DFT-PBEsol gives the band of the bend of OH bonded to Si (mixed with the motion of the slab's own bonds; the lower in wavenumber of 2 such; one mode per cell) at the reacting site after the step O-H* + SiH2I2 → O-SiH2I* + HI on hydroxylated α-cristobalite SiO2(101) (single silanols, 4.9 OH/nm²) (1.6 nm² per periodic cell) (remark: not checked against measurements; the product may have lower forms; less sure, as it couples to atoms that were held) an absolute IR intensity A per cell (E-field perpendicular to the surface) of 3.1 km/mol.
DFT-PBEsol gives the band of the C-H stretch of CH bonded to two C and Hf (5 modes per cell) at the reacting site after the step Si-H* + HfCp(NMe2)3 → Si-Hf(C5H5)(NMe2)2* + HNMe2 on Si(100)-(2×1), with one H on each dimer atom (1.2 nm² cell) (remark: not checked against measurements; the product may have lower forms) an absolute IR intensity A per cell (E-field perpendicular to the surface) of 1.9 km/mol.
rev-vdW-DF2 gives the band of the antisymmetric Mo-F stretch of F bonded to Mo (mixed with the motion of the slab's own bonds; the higher in wavenumber of 2 such; 2 modes per cell) at the reacting site after the step N-MoF5* + NH3 → N-MoF4(NH2)* + HF (earlier: MoF6 binds at N-H and loses F as HF; one surface proton had also moved) on β-phase Si3N4 (0001) surface with areal densities of 6.0 NH2/nm² and 6.0 NH/nm² (1.5 nm² per periodic cell) (remark: not checked against measurements; the product may have lower forms; less sure, as it couples to atoms that were held) an absolute IR intensity A per cell (E-field perpendicular to the surface) of 76 km/mol.
r2SCAN+rVV10 predicts that the band of the skeletal bend at Hf bonded to five O (mixed with the Hf-O stretch of O bonded to two Hf; skeletal bend at Hf bonded to seven O; the higher in wavenumber of 2 such; one mode per cell) at the reacting site after the step O-H* + Hf(OMe)4 → O-Hf(OMe)3* + MeOH on hydroxylated (-111) surface of monoclinic HfO2 with 2.3 terminal OH/nm² and 2.3 bridging OH/nm² (1.3 nm² per periodic cell) (remark: not checked against measurements; the product may have lower forms) has an absolute IR intensity A per cell (E-field perpendicular to the surface) of 32 km/mol.